First-principles data

According to HSE06 hybrid DFT, Tl6AsPO8 (space group P3) (remark: doubtful: it includes the strain energy of another functional's geometry) has a ΔH$_{mix}$ relative to Tl$_3$PO$_4$ (P63) and Tl$_3$AsO$_4$ (P63) of 0.167 meV per atom.